Simulation summary

At the LDA level, polar orthorhombic (Pca21) ZrO2 with Ca on 6.25% of the cation sites and Nb on 12.5% of the cation sites (stress-free, one quasi-random Zr26Nb4Ca2O64 cell, single domain, axis 1 the long one and 3 along the polarization as counted from fluorite) (remark: not checked against measurements) shows an elastic tensor component C44 of 79 GPa, an elastic tensor component C55 of 83 GPa and an elastic tensor component C66 of 117 GPa.

At the DD-r2SCAN level, substitutional Cd on the Ga site next to substitutional S on the N site (CdGa–SN) in α-GaN (most stable geometry for each charge state) (remark: not checked against measurements) shows a relaxation volume in charge state +1 with the Fermi level at the valence band maximum of 20.3 Å3, a relaxation volume in charge state +1 with the Fermi level at the conduction band minimum of 26.3 Å3, a strain derivative of the defect formation energy, dE_f/dε, for biaxial tension in the (001) plane, q = +1, E_F at the VBM of -380 meV/%, a strain derivative of the defect formation energy for uniaxial stress along [100] (tensile strain positive), charge state +1, E_F at the VBM, minimum over defect orientations of -149 meV/% and a strain coefficient of the formation energy (tension positive) for uniaxial loading along [100] with free lateral relaxation, most positive over orientations, charge +1, Fermi level at E_V of -98 meV/%.

At the r2SCAN+rVV10 level, a rutile TiO2/HfO2 (101) superlattice (fully relaxed P21/c cell, repeat of 3 + 1 cation layers) (remark: not checked against measurements; the rutile cell can't hold a distortion that may lower it) shows a normalized projection of the VBM onto O atoms of 0.97 and a Ti contribution to the conduction band minimum of 0.95.

According to a mean-field microkinetic model on rev-vdW-DF2 (worse than guessing on published processes), thermal ALD of Ir on Ir(100) from Ir(EtCp)(cod), then HCOOH (doses: 10 Pa for 2 s then 100 Pa for 10 s, with 5 s purges, cod: 1,5-cyclooctadiene) (remark: this model missed its lab check; the model has no sink for the precursor's carbon, so any that stays limits growth; self-limited growth, with solid C favoured) has a net per-cycle Ir growth at 400 °C of 0.69 atoms/nm².

According to r²SCAN, an In atom (bonded to 5 O; 3.54 Å from the defect) at two interstitial H from a split H2 (charge 0; as one H on metal and a hydroxyl; the metals nearest to either H are Zn at 1.7 Å, Zn at 1.8 Å, In at 2.7 Å, Zn at 2.7 Å and Zn at 2.7 Å) in a-In–Ga–Zn–O with cation ratio In:Ga:Zn = 5:1:6 (remark: not checked against measurements; a learned potential made the glass; with the core hole its sign may differ) has an initial-state chemical shift of the In 1s binding energy from its mean in the defect-free film of -0.03 eV and a defect-induced initial-state shift in the In 1s binding energy of the same atom of 0.01 eV.

At the r2SCAN+rVV10 level, the etch step (*Si)(*SiH)Si(OH)2 + H2O(g) + H2O(g) → (*Si)Si(OH)3 + *SiH2 + H2O(g) (H2O breaking the Si-Si chain bond, with a second H2O as the proton's relay; once the site has reacted with 1 H2O) on Si(110):H (1 H per top Si) (1.25 nm² surface cell) shows a ZPE correction to the activation energy from the adsorbed state of -0.10 eV, a zero-point correction to the barrier measured from the separated reactants of 0.08 eV, a ZPE contribution to E_coads of both molecules before reaction of 0.18 eV and a ZPE(separated products) − ZPE(separated reactants) of 0.03 eV.

According to r2SCAN ΔSCF on r2SCAN+rVV10 geometries, a Ti atom (bonded to 4 N, and to O of the surface) of intact adsorbed Ti(NMe2)4 on OH-terminated m-ZrO2(-111) (4.5 bridging OH nm⁻²) (adsorbed at a surface density of 0.75 × 10¹⁴ per cm²) (remark: not checked against measurements; a bond of the surface opens; less sure for a transition metal in a compound) has a core-level Ti 2p3/2 binding-energy shift (relative to Ti bonded to 4 N in gaseous Ti(NMe2)4) of 0.32 eV, an initial-state part of the Ti 2p3/2 shift (relative to Ti bonded to 4 N in gaseous Ti(NMe2)4) of 1.53 eV and a final-state (screening) part of the Ti 2p3/2 shift (relative to Ti bonded to 4 N in gaseous Ti(NMe2)4) of -1.21 eV.

At the LAK on r2SCAN geometries level, a Ga atom (bonded to 4 O; 3.26 Å from the defect) at an O vacancy (charge 0; the missing O was bonded to 4 Zn; nearest metals Zn at 1.8 Å, Zn at 1.8 Å, Zn at 1.9 Å, Zn at 3.0 Å and Ga at 3.3 Å) in a-GaZnO (Ga:Zn = 1:1) (remark: such values missed their lab check; a learned potential made the glass) shows a C_Q(⁷¹Ga) of -9.9 MHz.

According to r²SCAN, a Ga atom (bonded to 4 O; 3.47 Å from the defect) at an O vacancy holding one H (charge +1; as H on metal; the missing O was bonded to 3 Ga; nearest metals Ga at 1.8 Å, Ga at 2.0 Å, Ga at 2.5 Å, Ga at 3.4 Å and In at 3.6 Å) in amorphous In-Ga-Zn oxide (In:Ga:Zn = 1:4:1) (remark: not checked against measurements; a learned potential made the glass; without the cell's charged background, about 0.2 eV higher per unit of positive charge; with the core hole its sign may differ) has an initial-state chemical shift of the Ga 1s binding energy from its mean in the defect-free film of 0.15 eV and a defect-induced initial-state shift in the Ga 1s binding energy of the same atom of 0.09 eV.

According to LAK on r2SCAN geometries, a Ga atom (bonded to 4 O at 1.87 to 1.89 Å) in amorphous In-Ga-Zn oxide (In:Ga:Zn = 3:1:1) (defect-free, quenched sample 6) (remark: such values missed their lab check; a learned potential made the glass) has a C_Q(⁷¹Ga) of -12.3 MHz.

At the DD-r2SCAN level, N on the B site (NB) in h-BN (P63/mmc) (M_tot = 0 μ_B at q = +2, M_tot = 1 μ_B at q = +1) shows a (2+/+) double donor level above the valence band of 0.65 eV and a (2+/+) double donor level below the conduction band of 6.09 eV.

According to rev-vdW-DF2 on r2SCAN+rVV10 geometries, one HF molecule in a-SiO2 (normal density, bond-switching model) (at the minimum-energy site of one simulation cell, centre 2.7 Å from the closest atom of the guest-free glass, closest contact H···O = 1.76 Å) (remark: not checked against measurements; the glass is a bond-switching model) has an E_sol (vs. free gas, < 0 if bound) of -0.42 eV.

At the ωB97X-D3(BJ) level, the ligand exchange Nb(N(CH3)2)5 + BH3 → NbH(N(CH3)2)4 + BH2N(CH3)2 in the gas phase shows a length of the newly formed Nb–H bond in the first product of 1.74 Å, a Mayer bond order of the first product's new niobium–hydrogen bond of 0.91, a Hirshfeld stockholder charge on the first product's niobium atom of 0.76 e, a B-N bond length in the second product (bond formed by the reaction) of 1.39 Å, a MBO of the newly formed B–N bond in product 2 of 1.45 and a partial atomic charge of boron in the second product (Hirshfeld method) of 0.10 e.

According to r²SCAN, diffusion of the pair of substitutional Si and a vacancy on Al sites along the (211) twin boundary in θ-CuAl2 (remark: not checked against measurements; a lower path may exist) has a ΔE_m ([01-1]) of 0.84 eV, an E_m (in-plane, ⊥ [01-1]) of 0.84 eV, an excess migration barrier over bulk for the easiest direction of 0.09 eV and a migration barrier in the easiest direction minus the bulk's, plus the segregation energy of -0.52 eV.

According to HSE06, substitutional Si on the Al site next to substitutional Si on the Al site (SiAl–SiAl) in alpha-Al2O3 (charge -1, spin 1/2, about C3 symmetry, nucleus: O with 4 Al at 1.87 to 1.98 Å, 2.69 Å from the atom with the most spin, mean of 3 alike) (remark: this charge is never the stable one) has a smallest-magnitude principal value of the ¹⁷O hyperfine tensor of -46.5 MHz, an intermediate-magnitude principal value of the ¹⁷O hyperfine tensor of -46.7 MHz, an oxygen-17 hyperfine interaction tensor eigenvalue farthest from zero of -69.6 MHz and a core spin-polarisation contribution to A_iso(¹⁷O) of 5.22 MHz.

According to LAK ΔSCF on r2SCAN geometries, a Ti atom (bonded to 3 N at 2.08 to 2.09 Å and 2 O at 2.17 to 2.28 Å; 3.3 Å from the defect's centre; in the electrode's outer plane that the polarization points towards) at H on O's site (1.9 Å into the orthorhombic Hf0.5Zr0.5O2 from the electrode's outer plane that the polarization points towards) in a stack of orthorhombic Hf0.5Zr0.5O2 between TiN(111) electrodes with 5.6 more O per nm² (remark: atoms' shifts narrowly missed their lab check; one small model of the interface; the oxide has a head-to-head domain wall) has a Ti 2p3/2 BE (vs. E_F, calibrated to one measured line) of 454.60 eV and a Ti 2p core-level shift relative to the mean binding energy inside the defect-free electrode of -0.42 eV.

At the r2SCAN+rVV10 on r2SCAN geometries level, interstitial Co in Si-rich a-SiN:H (13 at.% H) (defect charge 0, ensemble average over cells) (remark: not checked against measurements; the glass is a bond-switching model; charge or spin leaves the guest in some cells; an electronic state is unsure; a lower path may be missing) shows an overall barrier to travel 10 Å from the most stable position of 2.44 eV.

According to r2SCAN (VASP), Se on Au's site at the coherent twin boundary on (111) in Au (Fm-3m) has a ΔV_rel at a site remote from the fault plane of 4.0 Å3.

According to HSE06 ΔSCF on r2SCAN+rVV10 geometries, a surface N atom (bonded to 2 Si, and to C of the adsorbate; 0.3 Å below the adsorbate-free surface's top heavy atom) beside intact adsorbed C2H4 on pristine β-Si3N4(0001) (adsorbed at a surface density of 0.67 × 10¹⁴ per cm²) (remark: its lab check passed, but had no case like this; the surface is metastable, as it has a lower form) has a N 1s core ionization energy (relative to the vacuum level of the surface with no adsorbate, calibrated using one experimental peak) of 404.11 eV and a N 1s BE shift from the substrate signal of 1.45 eV.

According to PBE0-D4//rev-vdW-DF2, solid Fe(C17H29)(C17H23) (C17H29 has SMILES CC(C)(C)c1cc(C(C)(C)C)[c-](C(C)(C)C)c1, C17H23 has SMILES CC(C)(C)c1c[c-](C(C)(C)C)c2ccccc12) (molecular solid crystallizing in P21/c, primitive cell containing 4 formula units) (remark: the same calculation in rev-vdW-DF2 missed its lab check on differences between like compounds) has an energy of sublimation in the static-lattice approximation of 119.0 kJ mol⁻¹, a ΔH_subl at 298 K (est., static energy less 2RT) of 114.1 kJ mol⁻¹ and a DFT-D4 dispersion term in the electronic sublimation energy of 146.9 kJ mol⁻¹.

According to HSE06, substitutional Al on the La site next to substitutional N on the O site (AlLa–NO) in hexagonal La2O3 (charge 0, spin 1/2, on the O site with 6 La at a mean 2.73 Å, about Cs symmetry, nucleus: La with 6 O at 2.39 to 2.74 Å and 1 N at 2.43 Å, 2.43 Å from the atom with the most spin) (remark: this charge is never the stable one) has a net unpaired spin inside the atomic Voronoi polyhedron of 0.057 electrons, a s contribution to the site's PAW-sphere spin magnetisation of 0.006 electrons, a p-orbital spin population in the atom's PAW sphere of 0.024 electrons, a N_d↑ − N_d↓ in the atom's PAW sphere of 0.018 electrons and a f-orbital spin population in the atom's PAW sphere of 0.011 electrons.

According to PBEsol, N at the Σ7 (321)[-111] symmetric tilt grain boundary in fcc Cu (one solute atom per 0.96 nm²) (remark: the same calculation in r2SCAN missed its lab check) has a lowest segregation energy, referenced to an interstitial site in bulk Cu (negative values favour segregation) of -0.54 eV.

According to r2SCAN+rVV10, the reaction Ti-O + CH3OH → Ti-OCH3 + H-O of one molecule with one Ti-O bond in a-TiO2 (in the cleavage product of an individual 1.84 Å Ti–O bond chosen for a low-lying transition state, target Ti bearing 6 O, departing O shared by 2 Ti, bridging angle 101°) (remark: a learned potential made the glass; other bonds change too) has a Ti(attacked)–O(leaving) distance of 3.24 Å, a d(Ti–O) between the attacked atom and the O from the molecule of 1.83 Å, a separation between the incoming molecule's O and the transferred H of 1.41 Å and a separation between the departing oxygen and the hydrogen being transferred of 1.02 Å.

At the r²SCAN level, the complex of H with a Ge dangling bond (three Ge neighbors) in the vicinity of the Ge(001)/GeO2 interface (z = 1.4 Å into Ge, with z = 0 at interface 2) (remark: one site in one model; a lower structure may be missing; not checked against measurements) shows an energy released on binding a free H atom, with the defect in charge state 0 both before and after of 2.83 eV, a binding energy relative to an isolated H atom with the Fermi level at the Ge valence band maximum (positive = bound) of 2.76 eV, a hydrogen binding energy referenced to the free atom for a Fermi level in the middle of the germanium band gap (positive when bound) of 2.63 eV and an energy gained on binding a free hydrogen atom when the Fermi level lies at the conduction band minimum of germanium of 2.49 eV.